Simulation summary

amorphous indium gallium oxide with an atomic In:Ga ratio of 2:1, O atom (bonded to 3 In and 1 Ga; 3.15 Å from the defect) at interstitial H (charge +1; as a hydroxyl; nearest metals Ga at 2.4 Å, In at 2.4 Å, Ga at 2.6 Å, Ga at 2.6 Å and In at 2.8 Å) by r2SCAN meta-GGA (remark: not checked against measurements; a learned potential made the glass; includes a lasting rearrangement of the glass; without the cell's charged background, about 0.2 eV higher per unit of positive charge; with the core hole its sign may differ) => initial-state contribution to the O 1s binding energy shift from the average over O atoms in the defect-free film 0.26 eV, ΔEB(O 1s, initial state) with respect to the same site in the defect-free cell -0.13 eV
TiSi (Pnma), (111) surface, outer planes as cut: Ti/Si/Si/Ti at depths of 0.0/0.6/1.0/1.6 Å, axes: 6.5 × 3.6 × 5.0 Å by rev-vdW-DF2 (remark: not checked against measurements) => work function Φ 3.7 eV